First-principles data

With rev-vdW-DF2, we obtain for the elementary step CH<sub>3</sub>CHCH<sub>2</sub>* + * → CH<sub>3</sub>CHCH* + H* on Ru(10-11) (remark: not checked against measurements) a reaction energy at infinite separation of the adsorbed species of -0.36 eV.
With optB88-vdW//rev-vdW-DF2, we obtain for the elementary step MoO(CH<sub>3</sub>)Cl* + * → Mo(CH<sub>3</sub>)Cl* + O* on Mo(110) (remark: this method puts whole depositions too far uphill) a reaction energy at infinite separation of the adsorbed species of -0.81 eV.